First-principles data

compound & system & functional & remark & result \\
\hline
bare (0001) face of ruthenium & reaction C8H18O3P* + H2O → OctPO3H2 + OH* at a full inhibitor layer of octylphosphonic acid (bound by OctPO3H2 → PC8H18O3* + ½ H2; 5.7 per nm²), 1.57 nm² supercell & r²SCAN+rVV10 & other bonds change too & dTS(H–O) of the bond formed in the reaction 1.09 angstrom; dTS(O–H) of the bond cleaved in the reaction 1.26 angstrom; O-Ru interatomic distance at the TS geometry (min. of 3 bonds broken in the reaction) 2.11 angstrom; longest oxygen–ruthenium distance in the transition state among the 3 such bonds broken in the reaction 2.95 angstrom; lower bound on the saddle-point imaginary frequency 73 cm⁻¹; ZPE correction to ETS (reference: separated reactants) -0.06 eV \\
Si0.5Ge0.5(100)-(2×1), with one H on each dimer atom & reaction Si3H8 → SiH(SiH3)2* + H* (opening one of the surface's Si-Ge bonds), 1.22 nm² cell, gas at 10 Pa & transition-state theory on ωB97M-V//r²SCAN+rVV10 & r2SCAN+rVV10 missed its lab check on sticking probabilities; one random arrangement of the alloy; with estimated vibrations & log10[k(250 °C)/s⁻¹] for the adsorbed precursor state reacting -8.1 \\
TiN (100), bare & (ethylcyclopentadienyl)(pyrrolyl)ruthenium adsorbed on a full inhibitor layer of butanethiol (bound by BuSH → C4H9S* + ½ H2; 5.6 per nm²), less one molecule per cell,, at a gas pressure of 10 Pa, in a 1.78 nm² simulation cell & transition-state theory on rev-vdW-DF2//r²SCAN+rVV10 & not checked against measurements; the reference layer relaxed to a lower form; with estimated vibrations & lg θeq for molecular adsorption at 250 °C, with no reactions considered -10.3 \\
hydroxylated monoclinic ZrO2(-111), with 4.5 bridging OH per nm², carrying the product of Ru(chd)(CO)3 → Ru(chd)(CO)2* + CO & reaction Ru(chd)(CO)2* + H2 → Ru(chd)(CO)(H2)* + CO, at a gas pressure of 10 Pa, in a 1.33 nm² simulation cell & transition-state theory on r²SCAN+rVV10 & not checked against measurements & base-10 logarithm of the per-site net rate in s⁻¹ at 150 °C, assuming no competing reactions -11.9; base-10 logarithm of the per-site net rate in s⁻¹ at 250 °C, assuming no competing reactions -8.8; base-10 logarithm of the per-site net rate in s⁻¹ at 350 °C, assuming no competing reactions -6.7; base-10 logarithm of the per-site net rate in s⁻¹ at 450 °C, assuming no competing reactions -5.2 \\
bare (110) face of tungsten & H2O adsorbed on a full inhibitor layer of octylphosphonic acid (bound by OctPO3H2 → PC8H18O3* + ½ H2; 5.4 per nm²), 1.48 nm² supercell & r²SCAN+rVV10 & this method missed its lab check on layers' densities and losses & molecular adsorption energy (negative if bound) -0.62 eV \\
GaN(0001) with 75% of the surface Ga atoms bearing OH and 25% bearing H₂O & reaction MoCl5 → MoCl5* (in which the surface's O-H bond parts), at a gas pressure of 10 Pa, in a 1.05 nm² simulation cell & transition-state theory on HSE06-D3(BJ)//r²SCAN+rVV10 & r2SCAN+rVV10 missed its lab check on sticking probabilities; a lower, reacted state exists; from a constrained structure, not a true saddle; includes a surface proton's move; the polar slab has an unscreened field; the slab has a lower form; with estimated vibrations & log10[k(250 °C)/s⁻¹] for the adsorbed precursor state reacting -2.8 \\
native oxide of Co metal (wurtzite CoO(0001) model, 5.7 bridging OH groups per nm²) & tricarbonyl(cycloheptatriene)molybdenum adsorbed, 1.40 nm² supercell & r²SCAN+rVV10 & not checked against measurements; includes a rearrangement of the surface; the adsorbed molecule has a nearly broken bond & molecular adsorption energy (negative if bound) -1.33 eV \\
a-HfO₂ slab with 6.7 surface OH per nm² & reaction O-H* + HfCp(OMe)3 → O-Hf(OMe)3* + CpH (HfCp(OMe)3 = (cyclopentadienyl)trimethoxohafnium) at a full inhibitor layer of (dimethylamino)trimethylsilane (bound by SiMe3(NMe2) + H* → SiC3H9* + C2H7N; 2.5 per nm²), less one molecule per cell,, 1.19 nm² supercell & HSE06-D3(BJ)//r²SCAN+rVV10 & not checked against measurements; one patch of a glass that a learned potential made & transition-state level, with the zero of energy at the separated reactants -0.65 eV; surface reaction barrier starting from the adsorbed state 1.03 eV; ΔE‡ shift of the TS level by the inhibitor (inhibited − uninhibited, best site on each) 0.96 eV; final-state energy with products adsorbed, relative to reactants at infinite separation -2.34 eV; ΔE_rxn (separated reactants → separated products) -1.75 eV \\
a-SiO₂ slab with 4.1 surface OH per nm² & reaction O-[C3H9Si]* + Mo(MeCp)(CO)2(NO) → O-Mo(CO)2(NO)* + [C3H9Si]MeCp (Mo(MeCp)(CO)2(NO) = dicarbonyl(methylcyclopentadienyl)(nitrosyl)molybdenum) at a full inhibitor layer of (dimethylamino)trimethylsilane (bound by SiMe3(NMe2) + H* → SiC3H9* + C2H7N; 2.8 per nm²), less one molecule per cell,, 1.45 nm² supercell & rev-vdW-DF2//r²SCAN+rVV10 & not checked against measurements; a higher saddle may lie on the way; an unconfirmed saddle; one patch of a glass that a learned potential made; the slab has a lower form & transition-state level, with the zero of energy at the separated reactants 3.11 eV; surface reaction barrier starting from the adsorbed state 3.77 eV \\
bare (111) face of copper & H2 adsorbed on a full inhibitor layer of CF3COOH (bound by CF3COOH → C2O2F3* + ½ H2; 6.1 per nm²), at a gas pressure of 10 Pa, in a 1.48 nm² simulation cell & transition-state theory on r²SCAN+rVV10 & this method missed its lab check on layers' densities and losses & lg θeq for molecular adsorption at 250 °C, with no reactions considered -10.8 \\
Si(100)-(2×1), with one H on each dimer atom & reaction Hf(OiPr)4 → HfC12H28O4(H)* (in which the surface's Si-H bond parts, with what it took from the surface in brackets; Hf(OiPr)4 = tetraisopropoxohafnium), 2.36 nm² cell & HSE06-D3(BJ)//r²SCAN+rVV10 & r2SCAN+rVV10 missed its lab check on barriers & surface reaction barrier starting from the adsorbed state 0.98 eV; transition-state level, with the zero of energy at the separated reactants 0.04 eV \\
amorphous Si₃N₄ film surface with NH₂ and NH site densities of 4.3 and 4.3 nm⁻², respectively & tetrakis(dimethylamido)hafnium adsorbed on a full inhibitor layer of (3-aminopropyl)triethoxysilane (bound by APTES → SiC9H22NO3* + H*; 1.7 per nm²), 1.16 nm² supercell & r²SCAN+rVV10 & one patch of a glass that a learned potential made; the reference layer relaxed to a lower form; the slab has a lower form & smallest separation between an Hf atom of the molecule and an O atom of an inhibitor 2.46 angstrom; height of the precursor's Hf relative to the undisturbed layer's topmost non-H atom -1.0 angstrom; q_Bader of the adsorbed molecule 0.02 e \\
a-Al₂O₃ with 7.2 F/nm² & (1-ethyl-1,4-cyclohexadiene)(ethylbenzene)ruthenium adsorbed, 1.11 nm² supercell & r²SCAN+rVV10 & one patch of a glass that a learned potential made; the slab has a lower form & adsorption-induced change in cell dipole moment, positive with the positive end outward 1.19 e Å; ZPE correction to the adsorption energy 0.04 eV; harmonic adsorption entropy at 250 °C and 1 bar -211 J/(mol K) \\
bare (110) face of molybdenum & reaction MoO2Cl2 → MoO2Cl* + Cl* at a full inhibitor layer of CF3C2H4SH (bound by CF3C2H4SH → C3H4SF3* + ½ H2; 5.9 per nm²), less one molecule per cell,, 1.54 nm² supercell & r²SCAN+rVV10 & not checked against measurements; the reference layer relaxed to a lower form; the top may be a constrained point on the way into the layer; the top of the way in, as none of the reaction's own was located & transition-state level, with the zero of energy at the separated reactants 0.07 eV \\
bare (111) face of rhodium & bis(ethylcyclopentadienyl)ruthenium adsorbed, 0.99 nm² supercell & r²SCAN+rVV10 & crowded by its periodic images; r2SCAN+rVV10's magnetism here may be an artefact; the adsorbed molecule has a nearly broken bond & molecular adsorption energy (negative if bound) -2.64 eV \\
amorphous WO3 with 4.1 OH per nm² (a model of tungsten's native oxide) & H2 adsorbed on a full inhibitor layer of ethanol (bound by EtOH + OH* → C2H5O* + H2O; 3.4 per nm²), 1.46 nm² cell, gas at 10 Pa & transition-state theory on r²SCAN+rVV10 & this method missed its lab check on layers' densities and losses; one patch of a glass that a learned potential made & lg θeq for molecular adsorption at 250 °C, with no reactions considered -7.4 \\
(0001)-oriented hexagonal La₂O₃ with a hydroxyl-terminated surface carrying 10.0 OH sites per nm² & reaction Ru(tmm)(CO)3 → Ru(tmm)(CO)2* + CO (Ru(tmm)(CO)3 = tricarbonyl(trimethylenemethane)ruthenium), 1.20 nm² supercell & r²SCAN+rVV10 & this method missed its lab check on barriers; a lower path may exist; includes a rearrangement of the surface; other bonds change too; the slab has a lower form; the surface has many forms, and lower ones may exist & surface reaction barrier starting from the adsorbed state 1.56 eV \\
pristine Si–Co–Si trilayer-terminated CoSi₂(111) & MoCl5 adsorbed on a full inhibitor layer of aniline (bound by aniline → C6H6N* + H*; 3.6 per nm²), less one molecule per cell,, 1.10 nm² supercell & r²SCAN+rVV10 & - & smallest separation between an Mo atom of the molecule and an N atom of an inhibitor 2.37 angstrom; shortest adsorbate–surface Cl–Si distance (Cl of the adsorbate, Si of the surface) 2.17 angstrom; height of the precursor's Mo relative to the undisturbed layer's topmost non-H atom -1.4 angstrom; q_Bader of the adsorbed molecule -1.39 e \\
disordered RuO2 layer on Ru(0001), with 3.8 OH per nm² (a model of ruthenium's native oxide) & reaction MoCl5 → MoCl4* + Cl* at a full inhibitor layer of acetylacetone (enol) (bound by Hacac + OH* → C5H7O2* + H2O; 2.5 per nm²), 1.57 nm² cell & r²SCAN+rVV10 & one patch of a glass that a learned potential made & Bader charge of the reacting Ru atom at the transition state 1.33 e; Bader charge of the reacting Mo atom at the transition state 2.21 e; Bader charge of the reacting Cl atom at the transition state -0.45 e \\
amorphous TiO2 with 4.1 OH per nm², carrying the product of O-H* + Ru(acac)3 → O-Ru(acac)2* + Hacac & reaction Ru(acac)2* + H2 → RuH(acac)* + Hacac, at a gas pressure of 10 Pa, in a 1.46 nm² simulation cell & transition-state theory on rev-vdW-DF2//r²SCAN+rVV10 & not checked against measurements; one patch of a glass that a learned potential made; the precursor's own reaction is doubtful; the saddle covers only part of the step & Arrhenius activation energy at 250 °C, relative to the adsorbed state 1.52 eV; log10[k(250 °C)/s⁻¹] for the adsorbed precursor state reacting -2.3; log kb (base 10, backward reaction, s⁻¹) at 250 °C 8.7; log10 of the reaction probability at 250 °C -16.2 \\
amorphous Ta2O5 with 4.7 OH per nm² & reaction C2H5O* + H2O → EtOH + OH* at a full inhibitor layer of ethanol (bound by EtOH + OH* → C2H5O* + H2O; 4.7 per nm²), 1.27 nm² cell, gas at 10 Pa & transition-state theory on optB88-vdW//r²SCAN+rVV10 & r2SCAN+rVV10 missed its lab check on layers' densities and losses; one patch of a glass that a learned potential made; the loss may only thin the layer; the slab has a lower form & base-10 logarithm of the per-site net rate in s⁻¹ at 150 °C, assuming no competing reactions 0.7; base-10 logarithm of the per-site net rate in s⁻¹ at 250 °C, assuming no competing reactions 0.9; base-10 logarithm of the per-site net rate in s⁻¹ at 350 °C, assuming no competing reactions 0.9; base-10 logarithm of the per-site net rate in s⁻¹ at 450 °C, assuming no competing reactions 0.9 \\